Re₂Mo₂S₇Se (P3m1), pressurized to 0.5 GPa / LDA / average DOS within approximately ±0.4 eV of the Fermi level 0.488 states/eV per atom
Ga₃Al₅N₄As₄ (Cm) / r2SCAN / average DOS within approximately ±0.4 eV of the Fermi level 0.110 states/eV per atom / modulus of rigidity (Hill average) 45.92 GPa / aggregate Young's modulus Y (VRH) 119.9 GPa / Poisson's ratio νH in the Hill approximation 0.305 / polycrystalline P-wave velocity 6.127 km/s / isotropic aggregate VS 3.243 km/s
Y₃As₂Bi (P3̄m1), P3m1 configuration, 33% heteroatomic pairs / HSE06 (remark: doubtful: a label or description may not fit the structure that was computed) / average DOS within approximately ±0.4 eV of the Fermi level 0.122 states/eV per atom
FeTa (Pm3̄m), ↑↑↓↓ / PBEsol+SOC / average DOS within approximately ±0.4 eV of the Fermi level 1.036 states/eV per atom / maximum local spin moment 1.025 μ_B / maximum absolute site-resolved orbital moment m_orb 0.050 μ_B
TaMoVO₆ (P4₂nm) / SCAN+rVV10 (remark: not the ground state; doubtful) / average DOS within approximately ±0.4 eV of the Fermi level 0.389 states/eV per atom
CrVC (P3̄1m) / PBEsol / average DOS within approximately ±0.4 eV of the Fermi level 0.728 states/eV per atom / modulus of rigidity (Hill average) 148.5 GPa / aggregate Young's modulus Y (VRH) 380.2 GPa / second-order elastic constant C11 470.8 GPa / second-order elastic constant C12 192.8 GPa / second-order elastic constant C13 198.8 GPa
VHf₄SSe₉ (P3m1) / HSE06+D3(BJ) / average DOS within approximately ±0.4 eV of the Fermi level 0.131 states/eV per atom / spin polarization near the Fermi level 54.54 % / maximum local spin moment 1.704 μ_B
Ba2CoAgN2 (Pmmm) / r2SCAN / average DOS within approximately ±0.4 eV of the Fermi level 0.415 states/eV per atom / maximum local spin moment 1.453 μ_B
MnGaLi₂Se₄ (P2/m), AFM, alternating (100) planes / N12 / average DOS within approximately ±0.4 eV of the Fermi level 0.479 states/eV per atom / maximum local spin moment 3.176 μ_B
Sc₅LaSiSe₃S₂ (Cm) / r2SCAN / average DOS within approximately ±0.4 eV of the Fermi level 0.460 states/eV per atom
Ni₄Pd₃ (Imm2), ferromagnetically ordered / PBEsol / average DOS within approximately ±0.4 eV of the Fermi level 1.481 states/eV per atom / spin polarization near the Fermi level -59.36 % / maximum local spin moment 0.798 μ_B
Al₅NbTi₆ (P2/m) / WC / average DOS within approximately ±0.4 eV of the Fermi level 0.846 states/eV per atom